Compound  Symmetry  System  Method  Result
Mg3Zn2S3Se2  R3m  -  DFT (r2SCAN)  crystal density 3.341 g/cm^3; mean nearest-neighbor separation 2.406 Å; unit cell dimension a 4.009 Å; unit-cell parameter c 49.04 Å; avg. NN distance at the Mg site (4 neighbors) 2.470 Å
InAlBAs3  Pmn21  on the lattice of InAlBP3  optPBE-vdW  theoretical min. direct gap 0.212 eV